## Rb2NaTa3S9 (P-3m1)
TM results
electronic density of states near the Fermi level (within about 0.4 eV): 0.308 states/eV per atom

## Y2TiHf3Ir6 (Immm)
DFT-HSE06 results
electronic density of states near the Fermi level (within about 0.4 eV): 0.389 states/eV per atom

## ScAl2GeNO (R-3m)
TASK results
electronic density of states near the Fermi level (within about 0.4 eV): 0.440 states/eV per atom

## SrCuZnAs₂ (F222), I-4m2 order
DFT-r2SCAN results
electronic density of states near the Fermi level (within about 0.4 eV): 0.359 states/eV per atom

## LaFe₃Ge₂ (P6₃/mmc), no spin
vdW-DF2 results
electronic density of states near the Fermi level (within about 0.4 eV): 1.644 states/eV per atom
E − EFM (reference started ferromagnetic): 346.3 meV per Fe atom

## Nb₂WVO₈ (Cmmm)
r2SCAN+D3(BJ) results
remark: not the ground state
electronic density of states near the Fermi level (within about 0.4 eV): 0.438 states/eV per atom
spin polarisation of the electronic states near the Fermi level: 2.31 %
maximum local spin moment: 1.756 μB

## MnFe8Ni3 (Pmmm), at 10 GPa
WC results
electronic density of states near the Fermi level (within about 0.4 eV): 1.124 states/eV per atom
spin polarisation of the electronic states near the Fermi level: -30.49 %
maximum local spin moment: 2.893 μB

## Ni₆CoSi₇ (P4/mmm)
LDA (VWN) results
electronic density of states near the Fermi level (within about 0.4 eV): 0.391 states/eV per atom

## FeCoSi (Pnma), +2.4% biaxial strain in the (010) plane, other dimensions held
DFT-PBEsol results
electronic density of states near the Fermi level (within about 0.4 eV): 1.085 states/eV per atom
spin polarisation of the electronic states near the Fermi level: -38.57 %
maximum local spin moment: 1.833 μB
total energy per atom referenced to zero strain: 15.49 meV per atom
average in-plane stress (tensile positive): 9.200 GPa

## Nb2WVS8 (Pmm2)
DFT (LDA) results
electronic density of states near the Fermi level (within about 0.4 eV): 0.625 states/eV per atom
maximum local spin moment: 0.000 μB

## Nb₂Mn₂FeAl (Cmcm)
DFT-r2SCAN results
electronic density of states near the Fermi level (within about 0.4 eV): 0.770 states/eV per atom
spin polarisation of the electronic states near the Fermi level: 28.30 %
maximum local spin moment: 1.787 μB

## MnAuSe4 (P2/m), spins up-up-down
DFT-PBEsol results
electronic density of states near the Fermi level (within about 0.4 eV): 0.475 states/eV per atom
spin polarisation of the electronic states near the Fermi level: -11.13 %
maximum local spin moment: 2.249 μB
energy difference ΔE with respect to the FM-initialised solution: 65.09 meV per Mn atom